Computed values

| compound | space group | system | functional | remark | result |
|---|---|---|---|---|---|
| Li$_2$Hg$_2$PSb | R3m, #160 | in the unit cell of Li$_2$Cd$_2$PSb | PBEsol | - | mean NN distance 2.647 Å; ⟨d⟩ from the Hg site to its 10 NNs 3.003 Å |
| TiOsCoGa | F-43m | on the lattice of TiFeCoGa | r2SCAN | - | mean NN distance 2.493 Å; ⟨d⟩ from the Os site to its 8 NNs 2.493 Å |
| indium phosphate | I-4, #82 | in the unit cell of GaPO$_4$ | PBEsol | - | mean NN distance 1.626 Å; ⟨d⟩ from the In site to its 4 NNs 2.026 Å |
| NiRh$_2$ | Immm, #71 | in the unit cell of IrRh$_2$ | r2SCAN | - | mean NN distance 2.662 Å; ⟨d⟩ from the Ni site to its 12 NNs 2.693 Å |
| germanium disulfide | Ibam, #72 | in the unit cell of SiS$_2$ | r2SCAN+D3(BJ) | - | mean NN distance 2.208 Å; ⟨d⟩ from the Ge site to its 4 NNs 2.208 Å |
| MgSc3Ag2 | P4/mmm | on the lattice of MgSc3Pd2 | r2SCAN | - | mean NN distance 2.906 Å; ⟨d⟩ from the Ag site to its 14 NNs 3.113 Å |
| CrFe$_5$Ir$_2$N$_2$ | I4/mmm, #139 | - | r2SCAN | doubtful | mean NN distance 2.076 Å; unit cell dimension a 5.445 Å; cell length c 7.659 Å; mean nearest-neighbour (NN) distance of chromium for a coordination number of 2 1.932 Å; mean nearest-neighbour (NN) distance of iron for a coordination number of 2 1.920 Å |
| ordered Si$_{0.5}$Ge$_{0.125}$Sn$_{0.375}$ | R3m, #160 | +2% biaxial strain in (0001), no Poisson relaxation | r2SCAN | - | mean NN distance 2.525 Å; shortest Sn–X distance (X in the first shell) 2.594 Å; longest Sn–neighbour distance in the first coordination sphere 2.734 Å |
| W$_2$CoCu | Pmm2, #25 | in the unit cell of W$_2$CoPt | r2SCAN | - | mean NN distance 2.662 Å; ⟨d⟩ from the Cu site to its 12 NNs 2.707 Å |
| nickel monosilicide | P2$_1$3, #198 | in the unit cell of NiGe | r2SCAN | - | mean NN distance 2.376 Å; ⟨d⟩ from the Si site to its 13 NNs 2.684 Å |
| Hf$_2$NbAlC$_4$ | Pmmm, #47 | in the unit cell of Hf$_2$ZrAlC$_4$ | r2SCAN | - | mean NN distance 2.279 Å; ⟨d⟩ from the Nb site to its 6 NNs 2.282 Å |
| Sc4In3N7 | R3m | -4.5% uniaxial strain along [0001], other dimensions held | r2SCAN | - | mean NN distance 2.239 Å; shortest Sc–X distance (X in the first shell) 2.214 Å; longest Sc–neighbour distance in the first coordination sphere 2.244 Å |
| CsCa$_2$TaO$_5$ | Immm, #71 | in the unit cell of RbCa$_2$TaO$_5$ | r2SCAN | - | mean NN distance 2.171 Å; ⟨d⟩ from the Cs site to its 10 NNs 3.028 Å |
| BaZn$_2$GeAl | I4mm, #107 | in the unit cell of BaZn$_2$GeSi | PBEsol | - | mean NN distance 2.702 Å; ⟨d⟩ from the Al site to its 5 NNs 2.556 Å |
| Ga$_3$AlN$_3$Sb | Cm, #8 | in the unit cell of In$_3$AlN$_3$Sb | r2SCAN | - | mean NN distance 2.067 Å; ⟨d⟩ from the Ga site to its 3 NNs 2.183 Å |
| HfCu$_3$S$_4$ | P-43m, #215 | in the unit cell of HfAg$_3$S$_4$ | r2SCAN | - | mean NN distance 2.445 Å; ⟨d⟩ from the Cu site to its 4 NNs 2.567 Å |